With HSE12s, we obtain for HfMnAu$_{4}$ (P4/mmm) (P = 8 GPa) a magnetization M of 0.74 μB/atom.

Calculations on MgSn$_{2}$S$_{3}$ (I4/mmm) with HSE06 yield an E$_{form}$ of -0.70 eV per atom.

With DSH, we obtain for KCd$_{2}$InSe$_{4}$ (I$\bar{4}$2m) (+3% equibiaxial strain in (001)) a computed E$_{g}$ (direct) of 1.621 eV.

With rVV10, we obtain for SnCdSeTe (P63mc) (remark: without LO-TO splitting) a maximum zone-center phonon frequency (no LO-TO splitting) of 180 cm^-1.

With SevenNet-0 (machine-learned potential), we obtain for RbKPtF$_{6}$ (P312) an E$_{form}$ of -2.09 eV per atom.

With HSE06, we obtain for Y3Si2N3O4 (I-4m2) an effective mass of electrons of 0.43 mₑ.

With rVV10, we obtain for Ge$_{2}$In$_{2}$Te$_{5}$ (P$\bar{3}$m1) an atomic volume of 31.0 Å3/atom.

Calculations on SrAlInSnO6 (R3) with TASK yield a computed E$_{gap}$ of 3.75 eV.

With vdW-DF3-opt1, we obtain for HfIr (Pmma) a computed E$_{gap}$ of 0.00 eV.

Calculations on YNi4Si (Cmmm) with r2SCAN yield a density of 7.319 g/cm^3, a mean nearest-neighbour (NN) spacing of 2.428 Å, a unit-cell parameter a of 5.029 Å, a b-axis lattice constant of 8.116 Å, a lattice constant c of 3.910 Å and a ⟨d⟩ from the Si site to its 8 NNs of 2.363 Å.

Calculations on CuSCO3F3 (R-3) with HSE06+D3(BJ) yield a computed E$_{gap}$ of 4.13 eV.

Calculations on ScAsS (P4/nmm) with r2SCAN yield a unit-cell parameter a of 3.675 Å, a lattice constant c of 8.077 Å, a density of 4.626 g/cm^3 and a mean nearest-neighbour (NN) spacing of 2.651 Å.

With PBEsol, we obtain for Hf$_{3}$NbCN$_{3}$ (I4mm) (remark: without LO-TO splitting) a maximum zone-center phonon frequency (no LO-TO splitting) of 637 cm^-1.

Calculations on AlIn$_{3}$N$_{4}$ (Pm$\bar{3}$m) with PET-OMat-S (machine-learned potential) (remark: without LO-TO splitting) yield a maximum zone-center phonon frequency (no LO-TO splitting) of 520 cm^-1.

With PBEsol, we obtain for Mg$_{4}$S$_{2}$SeTe (Pm) a harmonic mean of the directional hole effective masses of 0.540 mₑ, a VRH shear modulus G of 14.58 GPa, a Hill-averaged Young's modulus of 39.72 GPa, a highest phonon frequency at q = 0 for the cell used in the calculation of 350.2 cm^-1, a Hill-averaged Poisson ratio of 0.362 and a polycrystalline P-wave velocity of 4.775 km s⁻¹.

With HSE06, we obtain for CaGeP2O8 (C2/m) a computed E$_{g}$ (direct) of 6.425 eV.

Calculations on Ba$_{2}$LaBiO$_{6}$ (C2/m) with PET-OMAD-S+D3(BJ) (machine-learned potential) (remark: without LO-TO splitting) yield a maximum zone-center phonon frequency (no LO-TO splitting) of 618 cm^-1.

Calculations on InAl4N2As3 (R3m) with SOGGA11 yield an E$_{form}$ of -0.39 eV per atom.

With r2SCAN, we obtain for Li$_{2}$GaScO$_{4}$ (I$\bar{4}$) a min. optical phonon freq. at Γ (imag. as negative) of 210.2 cm^-1.

Calculations on CdSiN$_{2}$ (I$\bar{4}$2d) (-2.25% biaxial strain in (001), no Poisson relaxation) with r2SCAN yield an energy relative to the unstrained structure of 17.87 meV per atom and a mean biaxial stress (tension positive) of -10.97 GPa.

With HSE06+D3(BJ), we obtain for Zr$_{3}$Ti$_{3}$Te$_{4}$ (Amm2) (under uniaxial strain of +1% in the [100] direction) a computed E$_{gap}$ of 0.00 eV.

With r2SCAN, we obtain for LaYAgAl (P4mm) a mean density of states in a window of roughly ±0.2 eV centred on E$_{F}$ of 0.672 states/eV per atom, a Fermi velocity averaged over the Fermi surface of 3.453 10⁵ m/s, a ħω_p (directional average) of 3.457 eV, a free-carrier plasma energy in the ab plane of 3.584 eV, an intraband plasma frequency ω$_{p}$ (E ∥ c) of 3.189 eV and an orientationally averaged ρλ figure of merit of 18.12 10⁻¹⁶ Ω m².

Calculations on SrTl$_{2}$Sb$_{2}$ (R$\bar{3}$m) with r2SCAN yield a mean density of states in a window of roughly ±0.2 eV centred on E$_{F}$ of 0.121 states/eV per atom.

With SCAN+rVV10, we obtain for Mg$_{2}$PtZn$_{3}$ (R$\bar{3}$m) an E$_{form}$ of -0.56 eV per atom.

Calculations on Ba$_{4}$SnGeSeS$_{7}$ (P1) with r2SCAN yield an effective mass of electrons of 0.55 mₑ.

With r2SCAN, we obtain for Cs2SnBrCl3I2 (Fmm2) (+3% biaxial strain in the (100) plane) a computed E$_{g}$ (direct) of 1.472 eV.

With DD-r2SCANH, we obtain for Mg$_{3}$ZnO$_{4}$ (Cmmm) (P = 4 GPa) a computed E$_{gap}$ of 7.04 eV.

Calculations on InGa$_{4}$P$_{5}$ (I$\bar{4}$m2) with HSE06 yield an E$_{form}$ of -0.46 eV per atom.

With LDA, we obtain for KRhSe$_{2}$ (R$\bar{3}$m) a harmonic mean of the directional hole effective masses of 1.091 mₑ.

With HSEsol+SOC, we obtain for LaPtZnAl$_{2}$ (I4mm) (using the SrPtZnAl$_{2}$ cell parameters) a mean density of states in a window of roughly ±0.2 eV centred on E$_{F}$ of 0.475 states/eV per atom.

Calculations on aluminum orthoarsenate (F$\bar{4}$3m) with BLYP yield an effective mass of electrons of 0.51 mₑ.

With PET-MAD-S 1.6+D3(BJ) (machine-learned potential), we obtain for Ga$_{2}$Al$_{4}$P$_{3}$Bi$_{3}$ (P$\bar{4}$m2) a bulk modulus K of 60 GPa.